Calculated properties

| Formula | Space group | System | Theory | Result |
|---|---|---|---|---|
| Si2N2O | Cmc21 | vacancy of O next to a vacancy of Si, charge -3, spin 1/2, about C1 symmetry | PBEsol on HSE06 geometries | total net spin on nitrogen atoms 0.28 electrons; total net spin on oxygen atoms 0.03 electrons; total net spin on silicon atoms 0.69 electrons |
| β-silicon nitride | - | N-on-Si antisite (NSi), charge 0, spin 1/2, about C1 symmetry | r2SCAN on HSE06 geometries | total net spin on nitrogen atoms 0.92 electrons; total net spin on silicon atoms 0.08 electrons |